DFT results

HSE06@PBE gives ordered In$_{0.5}$Ga$_{0.5}$N(11$\bar{2}$0) surface (P3m1) (5.0 Å thin film) an electron affinity of 4.39 eV. DFT-PBE gives ordered NbAs$_{0.5}$P$_{0.5}$(010) surface (Pc) (14.5 Å thin film) an electron affinity of 4.00 eV. PBE+D3 predicts that the (11-20) surface of ZnGeN2 (R3m) (9.5 Å film) has an electron affinity of 4.82 eV. r2SCAN+rVV10 predicts that a slab model of the (11$\bar{2}$0) surface of CaKCO$_{3}$F (thickness ≈ 8 Å) has an electron affinity of 1.51 eV. HSE06@PBE predicts that a two-dimensional structure of WSSe (P$\bar{3}$m1) (number of layers: 4) has an electron affinity of 3.32 eV. DFT-PBE predicts that the (11$\bar{2}$0) facet of InAl$_{2}$N$_{3}$ (indium aluminum nitride) (P3m1) (9.8 Å thin film) has an electron affinity of 4.08 eV. HSE06@PBE predicts that AlGa$_{2}$As$_{2}$Sb(100) surface (Pmn2$_{1}$) (4.1 Å thin film) has an electron affinity of 3.37 eV. PBE0@PBE predicts that zinc-blende AlN(110) surface (15.5 Å thin film) has an electron affinity of 2.17 eV. Measurements on AlN (phase not stated) find an electron affinity of 1.9 eV (clean surface, approximate). DFT-r2SCAN gives ordered Ga$_{0.4}$Al$_{0.6}$As$_{0.8}$Sb$_{0.2}$(11$\bar{2}$0) surface (R3m) (6.1 Å thin film) an electron affinity of 4.94 eV. HSE06@PBE predicts that LaSH(100) surface (P4/nmm) (8.1 Å thin film) has an electron affinity of 2.32 eV. DFT (LDA) predicts that the (0001) surface of beta-Si3N4 (P63/m) (4.3 Å film) has an electron affinity of 4.76 eV. Experimentally, Si3N4 (amorphous) has an electron affinity of 2 eV. DFT-PBE gives the (11-20) surface of GaAlNAs (R3m) (3.5 Å film) an electron affinity of 3.10 eV.